Computed values

compound & case & theory & Bi–N(amine) Wiberg bond index & Wiberg bond order from Bi to the ligand's alcohol OH & WBI of the Bi–O(hydroxide) bond & lowest Bi–H2O bond order (Wiberg) & Bi–H₂O Wiberg bond order (highest value) \\
\hline
aqueous [Bi(C2H7NO)(OH)(H2O)3]²⁺ & pentagonal pyramidal, singlet, ligand bound by 1 alcohol OH and 1 amine N, protonated at coordinated alcohol O; ligand, in any protonation state: ethanolamine & ωB97M-V/SMD//B3LYP-D4 with no outer waters & 0.41 & 0.23 & 0.73 & 0.18 & 0.23 \\